DFT results

With r²SCAN, we obtain for zirconium-site carbon in HfZrO4 (P21) (atomically ordered alloy) an unpaired-spin count for q = -4 of 0.0, an on-site magnetic moment of C in the +3 charge state, integrated over the PAW sphere of 0.00 μ_B and an on-site magnetic moment of C in the -3 charge state, integrated over the PAW sphere of 0.36 μ_B.
With r²SCAN, we obtain for interstitial Mg in ferroelectric LiNbO3 (R3c) (remark: a lower state may be missing; the guest may have taken a host atom's site) an unpaired-spin count for q = +2 of 0.0.
Calculations on molybdenum-site boron in 2H-MoS2 (P63/mmc) with r2SCAN+rVV10 (remark: the spin is unsure) yield an unpaired-spin count for q = 0 of 1, an unpaired-spin count for q = -2 of 1, an on-site magnetic moment of B in the 0 charge state, integrated over the PAW sphere of 0.00 μ_B and an on-site magnetic moment of B in the -2 charge state, integrated over the PAW sphere of 0.01 μ_B.
With r²SCAN, we obtain for gallium-site chromium in beta-Ga2O3 (C2/m) (4i Wyckoff site, 6 O neighbours, mean distance 2.00 Å) an unpaired-spin count for q = +2 of 1, an unpaired-spin count for q = +1 of 2, an unpaired-spin count for q = 0 of 3, an on-site magnetic moment of Cr in the +2 charge state, integrated over the PAW sphere of 1.27 μ_B, an on-site magnetic moment of Cr in the +1 charge state, integrated over the PAW sphere of 1.93 μ_B and an on-site magnetic moment of Cr in the 0 charge state, integrated over the PAW sphere of 2.65 μ_B.
Calculations on hafnium-site scandium in polar orthorhombic HfO2 (Pca21) with r²SCAN yield an unpaired-spin count for q = +1 of 0.0, an unpaired-spin count for q = 0 of 1 and an unpaired-spin count for q = -1 of 0.0.
With r²SCAN, we obtain for lithium in an interstitial position in α-quartz SiO2 (remark: a lower state may be missing) an unpaired-spin count for q = +1 of 0.0 and an unpaired-spin count for q = 0 of 1.
With r²SCAN, we obtain for Si on Ti's site in rutile TiO2 (P42/mnm) an unpaired-spin count for q = +2 of 0.0, an unpaired-spin count for q = +1 of 1 and an unpaired-spin count for q = 0 of 0.0.
Calculations on cobalt in an interstitial position in wurtzite InN (P63mc) with r²SCAN (remark: a lower state may be missing) yield an unpaired-spin count for q = +3 of 4, an unpaired-spin count for q = +2 of 3, an on-site magnetic moment of Co in the +3 charge state, integrated over the PAW sphere of 2.54 μ_B and an on-site magnetic moment of Co in the +2 charge state, integrated over the PAW sphere of 2.24 μ_B.
Calculations on titanium in an interstitial position in cuprite (Cu2O) with r²SCAN (remark: the spin is unsure; a lower state may be missing) yield an unpaired-spin count for q = +3 of 1, an unpaired-spin count for q = +2 of 0.0 and an on-site magnetic moment of Ti in the +3 charge state, integrated over the PAW sphere of 0.46 μ_B.
Calculations on boron in an interstitial position in diamond-cubic Ge (Fd-3m) with r²SCAN (remark: the spin is unsure; a lower state may be missing; the guest may have taken a host atom's site) yield an unpaired-spin count for q = +1 of 0.0.
With r²SCAN, we obtain for manganese in an interstitial position in C (Fd-3m) (remark: a lower state may be missing) an unpaired-spin count for q = +1 of 0.0, an unpaired-spin count for q = 0 of 1, an unpaired-spin count for q = -1 of 2, an unpaired-spin count for q = -2 of 1, an on-site magnetic moment of Mn in the 0 charge state, integrated over the PAW sphere of 0.65 μ_B and an on-site magnetic moment of Mn in the -1 charge state, integrated over the PAW sphere of 1.17 μ_B.
Calculations on Al on C's site in 4H-SiC (P63mc) (on the 2b site with 4 Si neighbours at a mean 1.88 Å) with r²SCAN (remark: a lower state may be missing; the spin is unsure) yield an unpaired-spin count for q = +5 of 0.0, an unpaired-spin count for q = +3 of 2, an unpaired-spin count for q = +1 of 2 and an unpaired-spin count for q = -1 of 0.0.
Calculations on silicon in an interstitial position in zinc-blende AlP (F-43m) with r²SCAN (remark: the spin is unsure; a lower state may be missing; the guest may have taken a host atom's site) yield an unpaired-spin count for q = +4 of 0.0.
With r²SCAN, we obtain for magnesium-site cerium in rock-salt MgO (remark: the spin is unsure) an unpaired-spin count for q = +2 of 0.0, an unpaired-spin count for q = +1 of 1 and an on-site magnetic moment of Ce in the +1 charge state, integrated over the PAW sphere of 0.97 μ_B.
With r²SCAN, we obtain for interstitial Na in YAl3N4 (Cm) (an ordered alloy) (remark: a lower state may be missing) an unpaired-spin count for q = +1 of 0.0 and an unpaired-spin count for q = 0 of 1.
Calculations on aluminum-site germanium in B3 AlSb with r2SCAN+rVV10 yield an unpaired-spin count for q = +1 of 0.0, an unpaired-spin count for q = 0 of 1 and an unpaired-spin count for q = -1 of 0.0.
With r²SCAN, we obtain for tungsten-site indium in WO3 (P21/c) an unpaired-spin count for q = +1 of 0.0, an unpaired-spin count for q = 0 of 1, an unpaired-spin count for q = -1 of 0.0 and an unpaired-spin count for q = -3 of 0.0.
With r²SCAN, we obtain for B on F's site in CaF2 (Fm-3m) (remark: the spin is unsure) an unpaired-spin count for q = +2 of 0.0, an unpaired-spin count for q = +1 of 1, an unpaired-spin count for q = 0 of 2, an unpaired-spin count for q = -1 of 3, an unpaired-spin count for q = -2 of 2 and an unpaired-spin count for q = -4 of 0.0.
With r²SCAN, we obtain for Mo on Si's site in diamond cubic Si (Fd-3m) (remark: the spin is unsure) an unpaired-spin count for q = 0 of 2, an unpaired-spin count for q = -1 of 1, an on-site magnetic moment of Mo in the 0 charge state, integrated over the PAW sphere of 1.66 μ_B and an on-site magnetic moment of Mo in the -1 charge state, integrated over the PAW sphere of 0.85 μ_B.
Calculations on tantalum-site tin in B-Ta2O5 (C2/c) with r²SCAN yield an unpaired-spin count for q = 0 of 1, an unpaired-spin count for q = -1 of 0.0 and an on-site magnetic moment of Sn in the 0 charge state, integrated over the PAW sphere of -0.01 μ_B.
With r²SCAN, we obtain for boron-site magnesium in Al7BN8 (Cm) (atomically ordered alloy) an unpaired-spin count for q = 0 of 1 and an unpaired-spin count for q = -1 of 0.0.
Calculations on aluminum-site silver in zinc-blende AlAs (F-43m) with r²SCAN (remark: the spin is unsure) yield an unpaired-spin count for q = 0 of 2, an unpaired-spin count for q = -1 of 1, an unpaired-spin count for q = -2 of 0.0 and an on-site magnetic moment of Ag in the 0 charge state, integrated over the PAW sphere of 0.22 μ_B.
With r²SCAN, we obtain for Co on Ga's site in zinc-blende GaAs (F-43m) an unpaired-spin count for q = 0 of 2, an unpaired-spin count for q = -1 of 3, an on-site magnetic moment of Co in the 0 charge state, integrated over the PAW sphere of 1.98 μ_B and an on-site magnetic moment of Co in the -1 charge state, integrated over the PAW sphere of 2.20 μ_B.
With r2SCAN+rVV10, we obtain for tellurium-site tin in zinc-blende CdTe (F-43m) (remark: the spin is unsure) an unpaired-spin count for q = +2 of 0.0, an unpaired-spin count for q = -1 of 1 and an unpaired-spin count for q = -2 of 0.0.
With r²SCAN, we obtain for B on O's site in rutile SnO2 (P42/mnm) an unpaired-spin count for q = +5 of 0.0, an unpaired-spin count for q = +3 of 0.0 and an unpaired-spin count for q = +2 of 1.
With r2SCAN+rVV10, we obtain for boron-site carbon in h-BN (P63/mmc) an unpaired-spin count for q = +1 of 0.0, an unpaired-spin count for q = 0 of 1, an unpaired-spin count for q = -1 of 0.0 and an on-site magnetic moment of C in the 0 charge state, integrated over the PAW sphere of 0.39 μ_B.
With r²SCAN, we obtain for scandium-site carbon in ScAl7N8 (Cm) (atomically ordered alloy) an unpaired-spin count for q = +1 of 0.0, an unpaired-spin count for q = 0 of 1, an unpaired-spin count for q = -1 of 0.0 and an on-site magnetic moment of C in the 0 charge state, integrated over the PAW sphere of 0.45 μ_B.
Calculations on gallium-site rhodium in ZnInGaO4 (R3m) with r²SCAN (remark: the spin is unsure) yield an unpaired-spin count for q = +2 of 4, an unpaired-spin count for q = +1 of 3, an unpaired-spin count for q = 0 of 2, an unpaired-spin count for q = -1 of 1, an on-site magnetic moment of Rh in the +2 charge state, integrated over the PAW sphere of 2.09 μ_B and an on-site magnetic moment of Rh in the +1 charge state, integrated over the PAW sphere of 1.93 μ_B.
Calculations on As on Si's site in Si2ON2 (Cmc21) with r²SCAN yield an unpaired-spin count for q = +1 of 0.0, an unpaired-spin count for q = -1 of 0.0, an unpaired-spin count for q = -3 of 0.0, an unpaired-spin count for q = -4 of 1 and an on-site magnetic moment of As in the -4 charge state, integrated over the PAW sphere of 0.39 μ_B.
Calculations on silver in an interstitial position in InAl7N8 (Cm) (atomically ordered alloy) with r²SCAN (remark: the spin is unsure; a lower state may be missing) yield an unpaired-spin count for q = +1 of 0.0 and an unpaired-spin count for q = 0 of 1.
With r2SCAN+rVV10, we obtain for cadmium-site copper in wurtzite CdSe an unpaired-spin count for q = 0 of 1 and an unpaired-spin count for q = -1 of 0.0.
With r²SCAN, we obtain for vanadium (V, which isn't a vacancy) on Ge's site in zinc-blende GeSi (F-43m) an unpaired-spin count for q = -1 of 2 and an on-site magnetic moment of V in the -1 charge state, integrated over the PAW sphere of 1.82 μ_B.